{"compound": "rhombohedral Ca3SiO5", "space_group": "R3m", "system": "O-site N (N_O) (site 6 of 9), 1 of 15 replaced", "method": "LDA", "remark": "doubtful: it includes the strain energy of another functional's geometry", "substitution energy E_sub [eV]": 5.74}
{"compound": "Mn2CaGe2 (100) surface", "space_group": "I4/mmm", "system": "thickness t = 3.9 Å", "method": "PBEsol", "DOS near EF (about ±0.2 eV) [states/eV per atom]": 0.753, "spin polarization ratio near the Fermi energy [%]": -10.19, "maximum local spin moment [μB]": 2.940}
{"compound": "B20 NiSi (001) surface", "system": "thickness t = 4.5 Å", "method": "PBE", "DOS near EF (about ±0.2 eV) [states/eV per atom]": 0.417}
{"compound": "β-WB", "space_group": "Cmcm", "system": "neutral C interstitial, 28-atom cell, W-rich", "method": "PBEsol", "formation energy E_f [eV]": 4.15}
{"compound": "tetragonal CsO2", "space_group": "I4/mmm", "measured": "formation enthalpy -286 kJ/mol (298 K)", "method": "PBE", "ΔEf [eV per atom]": -0.79}
{"compound": "Mo2Hf", "space_group": "Fd-3m", "system": "neutral interstitial C atom (C_i), 24-atom host supercell", "method": "r²SCAN", "DOS near EF (about ±0.4 eV) [states/eV per atom]": 0.551}
{"compound": "InBiSe3", "space_group": "C2/m", "system": "2D sheet, 1 ML", "method": "PBE+D3(BJ)", "valence band maximum below the vacuum level [eV]": 5.71}
{"compound": "Sc2Ge2S5", "space_group": "P-3m1", "system": "2D sheet, 1 ML", "method": "LDA", "valence band maximum below the vacuum level [eV]": 6.01}
{"compound": "cubic GaSb (110) surface", "system": "thickness t = 13.2 Å", "method": "PBE", "average nearest-neighbor distance [angstrom]": 2.678, "film thickness measured between the outermost atomic centers [angstrom]": 11.53, "separation of the closest pair of atoms [angstrom]": 2.661}
{"compound": "Hg", "space_group": "P6/mmm", "system": "(11-20) surface, 14.0 Å film", "method": "PBE", "average nearest-neighbor distance [angstrom]": 3.273, "film thickness measured between the outermost atomic centers [angstrom]": 11.55, "separation of the closest pair of atoms [angstrom]": 3.194}
{"compound": "Co4Fe", "space_group": "C2/m", "method": "MEAM (force field)", "cell volume per atom [Å^3/atom]": 11.3}
{"compound": "AlCl3", "space_group": "C2/m", "system": "2D sheet, 1 ML", "method": "PET-OMAD-S+D3(BJ) (machine-learned potential)", "cleavage energy Ecl [J/m²]": 0.25}